formula; case; method; remark; ν_imag (rest of the glass frozen) [cm⁻¹]; Si–H distance (attacked atom to leaving atom) [Å]; d(Si–F) between the attacked atom and the F from the molecule [Å]; distance between the attacking molecule's fluorine and the transferring hydrogen [Å]; H–H distance between the leaving and transferred atoms [Å]
hydrogenated amorphous silicon carbonitride (SiCN:H) with 39% H (modelled as Si36N22C28H54); reaction Si-H + HF → Si-F + H2 of one molecule with one Si-H bond, at one 1.5 Å bond picked for a low product, with the attacked Si bonded to 1 H, 2 N and 1 C, and the leaving H to 1 Si, at the transition state; r2SCAN+rVV10; the glass is a bond-switching model; 686; 1.78; 2.16; 1.25; 0.91